Simulation summary

triclinic ordered Zn0.25Cd0.75AsP (P1); PBEsol; longitudinal sound velocity v_l (polycrystalline) 4.059 km s⁻¹; v_t (polycrystal) 2.245 km s⁻¹; θ_D from the mean sound velocity 265.5 K
rhombohedral AlRuBi2O6 (R-3); PBEsol; longitudinal sound velocity v_l (polycrystalline) 5.072 km s⁻¹; v_t (polycrystal) 2.525 km s⁻¹; θ_D from the mean sound velocity 373.9 K
cubic Cu4NbCd (F-43m); PET-OMat-S (machine-learned potential); longitudinal sound velocity v_l (polycrystalline) 4.594 km s⁻¹; v_t (polycrystal) 2.284 km s⁻¹; θ_D from the mean sound velocity 315.6 K
W2Co6Al3Cu (I4mm); PBEsol; longitudinal sound velocity v_l (polycrystalline) 6.200 km s⁻¹; v_t (polycrystal) 3.479 km s⁻¹; θ_D from the mean sound velocity 508.6 K
orthorhombic ordered CaHf0.5Zr1.5Ir2 (C222); PBEsol; longitudinal sound velocity v_l (polycrystalline) 4.190 km s⁻¹; v_t (polycrystal) 1.851 km s⁻¹; θ_D from the mean sound velocity 222.6 K
orthorhombic ordered Ta2W0.5Mo0.5 (Amm2); PBEsol; longitudinal sound velocity v_l (polycrystalline) 4.505 km s⁻¹; v_t (polycrystal) 2.135 km s⁻¹; θ_D from the mean sound velocity 279.1 K
orthorhombic AgAu2SrGe (Imm2); PBEsol; longitudinal sound velocity v_l (polycrystalline) 3.186 km s⁻¹; v_t (polycrystal) 1.292 km s⁻¹; θ_D from the mean sound velocity 156.7 K
PdIn2 (Fm-3m); SevenNet-l3i5 (machine-learned potential); longitudinal sound velocity v_l (polycrystalline) 3.407 km s⁻¹; v_t (polycrystal) 1.356 km s⁻¹; θ_D from the mean sound velocity 161.4 K
cubic CuMgP (F-43m); MACE-MPA-0+D3(BJ) (machine-learned potential); longitudinal sound velocity v_l (polycrystalline) 6.012 km s⁻¹; v_t (polycrystal) 3.210 km s⁻¹; θ_D from the mean sound velocity 429.1 K
cubic CuCdLaCa (F-43m); PET-OMAD-S (machine-learned potential); longitudinal sound velocity v_l (polycrystalline) 3.584 km s⁻¹; v_t (polycrystal) 1.832 km s⁻¹; θ_D from the mean sound velocity 208.2 K
Mo3W3Pt2 (C2); HSE06; longitudinal sound velocity v_l (polycrystalline) 5.162 km s⁻¹; v_t (polycrystal) 2.539 km s⁻¹; θ_D from the mean sound velocity 340.5 K
orthorhombic AgCuW10 (Immm); PBEsol; longitudinal sound velocity v_l (polycrystalline) 4.580 km s⁻¹; v_t (polycrystal) 1.981 km s⁻¹; θ_D from the mean sound velocity 266.7 K
monoclinic Al5Nb (Cm); PBEsol; longitudinal sound velocity v_l (polycrystalline) 6.823 km s⁻¹; v_t (polycrystal) 3.784 km s⁻¹; θ_D from the mean sound velocity 495.8 K
orthorhombic TaHfB4 (Immm); PBEsol; longitudinal sound velocity v_l (polycrystalline) 7.133 km s⁻¹; v_t (polycrystal) 4.464 km s⁻¹; θ_D from the mean sound velocity 695.1 K
orthorhombic ZnMgSiS4 (Imma); BEEF-vdW; longitudinal sound velocity v_l (polycrystalline) 6.339 km s⁻¹; v_t (polycrystal) 3.363 km s⁻¹; θ_D from the mean sound velocity 420.9 K
orthorhombic GaIn2BSb2P2 (Pmm2); PET-OMAD-S (machine-learned potential); longitudinal sound velocity v_l (polycrystalline) 4.265 km s⁻¹; v_t (polycrystal) 2.183 km s⁻¹; θ_D from the mean sound velocity 253.8 K